Computed values

HSE06 gives CdInPSe in R3m a volume of 27.2 Å3/atom.
BEEF-vdW predicts that Ag$_{5}$ZnAs in P4/mmm has a volume of 19.7 Å3/atom.
PBEsol gives ordered Rb$_{0.8}$K$_{0.2}$F in I4/m a volume of 21.4 Å3/atom.
PBEsol gives IrRhGe4 in I41/amd a volume of 17.0 Å3/atom.